DFT results

crystal; symmetry; system; functional; remark; result
Hf3ZrMo4Si4; Pm; -; r2SCAN meta-GGA; -; "mean bond length at the Hf site for 9-fold coordination 2.881 Å; mean bond length at the Zr site for 9-fold coordination 2.890 Å"
NiCu2Sn4; C2/m; (010) surface, 8.2 Å film; r2SCAN+rVV10; -; E_vac − EF 4.6 eV
PdCoO2 delafossite; -; Ru on the Pd site, 1 in 7; TM; doubtful: it includes the strain energy of another functional's geometry; ΔE_sub 1.1 eV
ZnGa6SnN8; Pm; neutral Zn-on-Ga antisite (site 5 of 6), 32-atom cell, from the pure elements; GGA-PBEsol; -; E_form 2.0 eV
MgCd2Zn2Se5; R3m; neutral Cd vacancy (site 1 of 2), 40-atom cell, from the pure elements; SCAN+rVV10; doubtful: it includes the strain energy of another functional's geometry; E_form 3.5 eV
MgScRhPt; F-43m; neutral Pt vacancy, 32-atom cell, from the pure elements; GGA-PBEsol; -; E_form 2.6 eV
ZrAgAl; I4mm; (100) surface, 10.6 Å film; GGA-PBEsol; -; D(E) averaged from about 0.2 eV below to about 0.2 eV above EF 0.772 states/eV per atom
BaSr4Ca4; I4/mmm; K on the Sr site, 1 in 12; r2SCAN meta-GGA; -; ΔE_sub 0.5 eV
stannite-type Cu2CdSnTe4; -; S on the Te site, 6.25% S; r2SCAN meta-GGA; -; "length of lattice vector a 6.220 Å; unit-cell parameter c 12.26 Å; mean dopant-site bond length (CN = 4) 2.442 Å; change in cell volume per atom -2.048 %"
Au5SiSb; P4/mmm; Ga substituting for Au (12-fold site), 1 in 20; HSE06 hybrid DFT; -; D(E) averaged from about 0.4 eV below to about 0.4 eV above EF 0.252 states/eV per atom
Fe3PtNi2; P4/mmm; (110) surface, 3.6 Å film; r2SCAN meta-GGA; doubtful; spin polarization near the Fermi level -68.36 %
Sn5Ge10Si; P3m1; neutral Sn self-interstitial, 48-atom cell, from the pure elements; optB88-vdW; doubtful: it includes the strain energy of another functional's geometry; E_form 1.2 eV